DFT (r2SCAN) predicts that single-layer AlGaSe$_2$Te with the α-In$_2$Se$_3$ structure, layer sequence Se–Al–Te–Ga–Se from the bottom (the polar form is the one with its fourfold metal below, in a form with sixfold metals and the middle anion off-centre, on its own relaxed lattice) (remark: not checked against measurements; the gap closes away from the polar form, so it's sensitive to the k-mesh; the polar form is unstable) has an energy relative to the polar form of -107.35 meV per 5-atom cell.